{"compound": "amorphous Al2O3 with 7.2 OH per nm²", "system": "reaction O-H* + MoO2Cl2 → O-MoO2Cl* + HCl at a full inhibitor layer of ethanol (bound by EtOH + OH* → C2H5O* + H2O; 5.4 per nm²), 1.11 nm² cell, gas at 10 Pa", "method": "transition-state theory on r²SCAN+rVV10", "remark": "not checked against measurements; one patch of a glass that a learned potential made; the slab has a lower form; with estimated vibrations", "log10 of the net rate per site in s⁻¹, ignoring competing reactions (250 °C)": 2.8, "log10 of the net rate per site in s⁻¹, ignoring competing reactions (400 °C)": 1.9, "log10 of the net rate per site in s⁻¹, ignoring competing reactions (550 °C)": 1.4}
{"compound": "clean TiN(100)", "system": "reaction [CHO2]* + MoO2Cl2 → Cl* + [CHO2]MoO2Cl* at a full inhibitor layer of HCOOH (bound by HCOOH → CHO2* + ½ H2; 5.6 per nm²), less one molecule per cell,, 1.78 nm² cell, gas at 10 Pa", "method": "transition-state theory on r²SCAN+rVV10", "remark": "not checked against measurements; the product can fall back, so it assumes a further step that takes 1 s; with estimated vibrations", "log10 of the net rate per site in s⁻¹, ignoring competing reactions (250 °C)": -7.4, "log10 of the net rate per site in s⁻¹, ignoring competing reactions (400 °C)": -5.6, "log10 of the net rate per site in s⁻¹, ignoring competing reactions (550 °C)": -5.1}
{"compound": "amorphous MoO3 with 4.1 OH per nm² (a model of molybdenum's native oxide)", "system": "reaction C6H11O* + H* → C6H12O at a full inhibitor layer of 3-hexyne (bound by hexyne + H* → C6H11*; 2.7 per nm²), 1.46 nm² cell", "method": "transition-state theory on r²SCAN+rVV10", "remark": "this method missed its lab check on layers' densities and losses; one patch of a glass that a learned potential made; the loss may only thin the layer; the reference surface relaxed to a lower form", "log10 of the net rate per site in s⁻¹, ignoring competing reactions (150 °C)": -12.3, "log10 of the net rate per site in s⁻¹, ignoring competing reactions (250 °C)": -6.3, "log10 of the net rate per site in s⁻¹, ignoring competing reactions (350 °C)": -2.3, "log10 of the net rate per site in s⁻¹, ignoring competing reactions (450 °C)": 0.6}
{"compound": "bare iridium(111)", "system": "reaction aniline → NHPh* + H* (by N-H scission), 1.02 nm² cell, gas at 10 Pa", "method": "transition-state theory on optB88-vdW//r²SCAN+rVV10", "remark": "r2SCAN+rVV10 missed its lab check on sticking probabilities; assumes that the H is carried off", "log10 of the net rate per site in s⁻¹, ignoring competing reactions (150 °C)": 3.5, "log10 of the net rate per site in s⁻¹, ignoring competing reactions (250 °C)": 4.3, "log10 of the net rate per site in s⁻¹, ignoring competing reactions (350 °C)": 4.3, "log10 of the net rate per site in s⁻¹, ignoring competing reactions (450 °C)": 4.3}
{"compound": "AlN(0001) with its topmost Al atoms 75% NH2-capped and 25% NH3-capped, following MoCl5 chemisorption via N-H* + MoCl5 → N-MoCl4* + HCl", "system": "reaction MoCl4* + H2 → MoHCl3* + HCl, 1.00 nm² cell, gas at 10 Pa", "method": "transition-state theory on r²SCAN+rVV10", "remark": "not checked against measurements; the polar slab has an unscreened field; the precursor's own reaction is doubtful", "log10 of the net rate per site in s⁻¹, ignoring competing reactions (150 °C)": -13.0, "log10 of the net rate per site in s⁻¹, ignoring competing reactions (250 °C)": -10.0, "log10 of the net rate per site in s⁻¹, ignoring competing reactions (350 °C)": -7.9, "log10 of the net rate per site in s⁻¹, ignoring competing reactions (450 °C)": -6.3}
{"compound": "amorphous SiO2 with 4.1 OH per nm²", "system": "reaction O-H* + Ru(dmpd)2 → O-Ru(dmpd)* + Hdmpd (Ru(dmpd)2 = bis(2,4-dimethylpentadienyl)ruthenium) at a full inhibitor layer of bis(dimethylamino)dimethylsilane (bound by SiMe2(NMe2)2 + H* → SiC4H12N* + C2H7N; 2.1 per nm²), less one molecule per cell,, 1.45 nm² cell, gas at 10 Pa", "method": "transition-state theory on optB88-vdW//r²SCAN+rVV10", "remark": "not checked against measurements; one patch of a glass that a learned potential made; the reference layer relaxed to a lower form; the slab has a lower form; with estimated vibrations", "log10 of the net rate per site in s⁻¹, ignoring competing reactions (150 °C)": -3.9, "log10 of the net rate per site in s⁻¹, ignoring competing reactions (250 °C)": -3.3, "log10 of the net rate per site in s⁻¹, ignoring competing reactions (350 °C)": -3.0}
{"compound": "bare ruthenium(0001)", "system": "reaction Et2S → C4H9S* + H* (by C-H scission; Et2S = diethyl sulfide), 1.01 nm² cell, gas at 10 Pa", "method": "transition-state theory on r²SCAN+rVV10", "remark": "this method missed its lab check on sticking probabilities; assumes that the H is carried off", "log10 of the net rate per site in s⁻¹, ignoring competing reactions (150 °C)": 4.4, "log10 of the net rate per site in s⁻¹, ignoring competing reactions (250 °C)": 4.4, "log10 of the net rate per site in s⁻¹, ignoring competing reactions (350 °C)": 4.3, "log10 of the net rate per site in s⁻¹, ignoring competing reactions (450 °C)": 4.3}
{"compound": "amorphous WO3 with 4.1 OH/nm² (model of the native oxide on W)", "system": "reaction Ru(acac)2(CO)2 → Ru(acac)(CO)2* + acac* (Ru(acac)2(CO)2 = bis(acetylacetonato)dicarbonylruthenium), 1.46 nm² cell, gas at 10 Pa", "method": "transition-state theory on r²SCAN+rVV10", "remark": "this method missed its lab check on sticking probabilities; one patch of a glass that a learned potential made; the product can fall back, so it assumes a further step that takes 1 s; with estimated vibrations", "log10 of the net rate per site in s⁻¹, ignoring competing reactions (150 °C)": -16.8, "log10 of the net rate per site in s⁻¹, ignoring competing reactions (250 °C)": -15.0, "log10 of the net rate per site in s⁻¹, ignoring competing reactions (350 °C)": -15.1, "log10 of the net rate per site in s⁻¹, ignoring competing reactions (450 °C)": -15.3}
{"compound": "(0001)-oriented β-Si3N4 surface exposing 6.0 Si-H sites/nm² and 6.0 NH sites/nm²", "system": "reaction aniline → NHPh* + H* (by N-H scission, opening one of the surface's Si-N bonds), 1.50 nm² cell, gas at 10 Pa", "method": "transition-state theory on rev-vdW-DF2//r²SCAN+rVV10", "remark": "this method missed its lab check on sticking probabilities; the product can fall back, so it assumes a further step that takes 1 s; with estimated vibrations", "log10 of the net rate per site in s⁻¹, ignoring competing reactions (150 °C)": -27.5, "log10 of the net rate per site in s⁻¹, ignoring competing reactions (250 °C)": -24.9, "log10 of the net rate per site in s⁻¹, ignoring competing reactions (350 °C)": -23.1, "log10 of the net rate per site in s⁻¹, ignoring competing reactions (450 °C)": -21.8}
{"compound": "amorphous TiO2 with 4.1 OH per nm²", "system": "reaction [C2H5O]* + Hf(NMe2)4 → NMe2* + [C2H5O]Hf(NMe2)3 (Hf(NMe2)4 = tetrakis(dimethylamido)hafnium) at a full inhibitor layer of ethanol (bound by EtOH + OH* → C2H5O* + H2O; 4.1 per nm²), 1.46 nm² cell, gas at 10 Pa", "method": "transition-state theory on rev-vdW-DF2//r²SCAN+rVV10", "remark": "not checked against measurements; no saddle was found; one patch of a glass that a learned potential made; the adsorbed product is only the whole precursor, with a bridging ligand; the products lie above the transition state; with estimated vibrations", "log10 of the net rate per site in s⁻¹, ignoring competing reactions (150 °C)": 3.9, "log10 of the net rate per site in s⁻¹, ignoring competing reactions (250 °C)": 3.8, "log10 of the net rate per site in s⁻¹, ignoring competing reactions (350 °C)": 3.6}
{"compound": "hydroxylated m-ZrO2(-111) surface (4.5 bridging OH/nm²)", "system": "reaction Ru(chd)(CO)3 → Ru(chd)(CO)2* + CO (Ru(chd)(CO)3 = tricarbonyl(1,3-cyclohexadiene)ruthenium), 1.33 nm² cell, gas at 10 Pa", "method": "transition-state theory on ωB97M-V//r²SCAN+rVV10", "remark": "r2SCAN+rVV10 missed its lab check on sticking probabilities", "log10 of the net rate per site in s⁻¹, ignoring competing reactions (150 °C)": -9.2, "log10 of the net rate per site in s⁻¹, ignoring competing reactions (250 °C)": -7.8, "log10 of the net rate per site in s⁻¹, ignoring competing reactions (350 °C)": -6.8, "log10 of the net rate per site in s⁻¹, ignoring competing reactions (450 °C)": -6.0}
{"compound": "Si(110), with one H on each top Si atom", "system": "reaction Si-H* + Si2H6 → Si-SiH3* + SiH4, 1.25 nm² cell, gas at 10 Pa", "method": "transition-state theory on rev-vdW-DF2//r²SCAN+rVV10", "remark": "this method missed its lab check on sticking probabilities", "log10 of the net rate per site in s⁻¹, ignoring competing reactions (150 °C)": -24.2, "log10 of the net rate per site in s⁻¹, ignoring competing reactions (250 °C)": -19.5, "log10 of the net rate per site in s⁻¹, ignoring competing reactions (350 °C)": -16.2, "log10 of the net rate per site in s⁻¹, ignoring competing reactions (450 °C)": -13.8}
{"compound": "bare molybdenum(110)", "system": "reaction [O]* + MoCl5 → Cl* + [O]MoCl4 at a full inhibitor layer of butanoic acid (bound by nPrCOOH → C4H7O* + O* + ½ H2; 3.9 per nm²), 1.54 nm² cell, gas at 10 Pa", "method": "transition-state theory on r²SCAN+rVV10", "remark": "not checked against measurements; the adsorbed precursor is ionized, so this holds only at about one per cell; with estimated vibrations", "log10 of the net rate per site in s⁻¹, ignoring competing reactions (250 °C)": 2.6, "log10 of the net rate per site in s⁻¹, ignoring competing reactions (400 °C)": 2.6, "log10 of the net rate per site in s⁻¹, ignoring competing reactions (550 °C)": 2.2}
{"compound": "bare tungsten(110)", "system": "reaction HfCp2Cl2 → Hf(C5H5)2Cl* + Cl* (HfCp2Cl2 = dichlorobis(cyclopentadienyl)hafnium) at a full inhibitor layer of butanethiol (bound by BuSH → C4H9* + S* + ½ H2; 2.7 per nm²), less one molecule per cell,, 1.48 nm² cell, gas at 10 Pa", "method": "transition-state theory on r²SCAN+rVV10", "remark": "not checked against measurements; other bonds change too; the inhibitors move aside, over an unknown barrier; the product can fall back, so it assumes a further step that takes 1 s; with estimated vibrations", "log10 of the net rate per site in s⁻¹, ignoring competing reactions (150 °C)": -0.6, "log10 of the net rate per site in s⁻¹, ignoring competing reactions (250 °C)": -3.4, "log10 of the net rate per site in s⁻¹, ignoring competing reactions (350 °C)": -5.2}
{"compound": "a-HfO2 with an OH site density of 6.7 sites/nm²", "system": "reaction OH* + triazole → C2H2N3* + H2O (triazole = 1,2,4-triazole), 1.19 nm² cell, gas at 10 Pa", "method": "transition-state theory on optB88-vdW//r²SCAN+rVV10", "remark": "r2SCAN+rVV10 missed its lab check on sticking probabilities; a lower path may exist; one patch of a glass that a learned potential made", "log10 of the net rate per site in s⁻¹, ignoring competing reactions (150 °C)": 1.8, "log10 of the net rate per site in s⁻¹, ignoring competing reactions (250 °C)": 4.2, "log10 of the net rate per site in s⁻¹, ignoring competing reactions (350 °C)": 4.2, "log10 of the net rate per site in s⁻¹, ignoring competing reactions (450 °C)": 4.1}
{"compound": "amorphous InGaZnO4 with 6.9 OH per nm²", "system": "reaction HfCl4 → HfCl3* + Cl* at a full inhibitor layer of (dimethylamino)trimethylsilane (bound by SiMe3(NMe2) + H* → SiC3H9* + C2H7N; 3.4 per nm²), less one molecule per cell,, 1.16 nm² cell, gas at 10 Pa", "method": "transition-state theory on optB88-vdW//r²SCAN+rVV10", "remark": "not checked against measurements; from a constrained structure, not a true saddle; one patch of a glass that a learned potential made; the product can fall back, so it assumes a further step that takes 1 s; the slab has a lower form; the top may be a constrained point on the way into the layer; with estimated vibrations", "log10 of the net rate per site in s⁻¹, ignoring competing reactions (150 °C)": 3.4, "log10 of the net rate per site in s⁻¹, ignoring competing reactions (250 °C)": 2.4, "log10 of the net rate per site in s⁻¹, ignoring competing reactions (350 °C)": 0.1}
{"compound": "bare copper(111)", "system": "reaction [C5H7O2]* + HfCpCl3 → Cl* + [C5H7O2]Hf(C5H5)Cl2* (HfCpCl3 = trichloro(cyclopentadienyl)hafnium) at a full inhibitor layer of acetylacetone (enol) (bound by Hacac → C5H7O2* + ½ H2; 2.7 per nm²), 1.48 nm² cell, gas at 10 Pa", "method": "transition-state theory on optB88-vdW//r²SCAN+rVV10", "remark": "not checked against measurements; a product has no bond to the surface, and might desorb; from a constrained structure, not a true saddle; the top may be a constrained point on the way into the layer; with estimated vibrations", "log10 of the net rate per site in s⁻¹, ignoring competing reactions (150 °C)": -1.5, "log10 of the net rate per site in s⁻¹, ignoring competing reactions (250 °C)": -1.6, "log10 of the net rate per site in s⁻¹, ignoring competing reactions (350 °C)": -1.6}
{"compound": "amorphous Si2N2O (1.7 NH2/nm², 3.4 OH/nm², 3.4 NH/nm²)", "system": "reaction O-H* + MoOCl4 → O-MoCl4(OH)*, 1.18 nm² cell, gas at 10 Pa", "method": "transition-state theory on optB88-vdW//r²SCAN+rVV10", "remark": "r2SCAN+rVV10 missed its lab check on sticking probabilities; a higher saddle may lie on the way; its edge-sharing tetrahedra may be unusually reactive; one patch of a glass that a learned potential made; the product can fall back, so it assumes a further step that takes 1 s; the product is barely a minimum; the slab has a lower form; with estimated vibrations", "log10 of the net rate per site in s⁻¹, ignoring competing reactions (150 °C)": -8.8, "log10 of the net rate per site in s⁻¹, ignoring competing reactions (250 °C)": -9.7, "log10 of the net rate per site in s⁻¹, ignoring competing reactions (350 °C)": -10.5, "log10 of the net rate per site in s⁻¹, ignoring competing reactions (450 °C)": -11.0}